Calculations on the reaction Ru(EtCp)2 → C14H17Ru* + H* (by C-H scission; Ru(EtCp)2 = bis(ethylcyclopentadienyl)ruthenium) at a full inhibitor layer of 1,2-ethanedithiol (bound by ethanedithiol → C2H5S2* + ½ H2; 3.2 per nm²), less one molecule per cell, on clean Ru(0001) surface (1.57 nm² supercell) with r2SCAN+rVV10 yield a dTS(C–H), reacting atoms of 1.49 Å, a dTS(H–Ru), reacting atoms of 1.67 Å and a dTS(C–Ru), reacting atoms of 2.12 Å.